Simulation summary

Formula & Space group & Case & Method & Remark & Specific surface energy [J m-2] \\
\hline
Chevrel-phase MgMo3Se4 & P-1 & (60-1) surface & DFT (r2SCAN) & may be polar & 0.61 \\
BeCu$_{3}$Mg$_{2}$(21-30) & P6$_{3}$/mmc, hexagonal & - & DFT-PBEsol & - & 1.63 \\
LaPt$_{3}$(211) & Pm-3m, cubic & - & DFT (r2SCAN) & - & 1.20 \\
pyrochlore AgO$_{3}$Sb(210) & - & - & DFT (r2SCAN) & may be polar & 1.30 \\
Cs6Cu12ScTi2Mo2ReTe8Se12S4 & C2, no. 5 & (001) slab & DFT (r2SCAN) & - & 0.16 \\
Cd$_{14}$GeTe$_{16}$(112) & Pmm2, orthorhombic & - & r2SCAN+rVV10 & may be polar & 0.39 \\
Sc3Cu4Au & P4/mmm & (001) surface & DFT (r2SCAN) & - & 1.61 \\
Cs2AgH2I2F3 & C2 & (151) surface & r2SCAN+rVV10 & - & 0.23 \\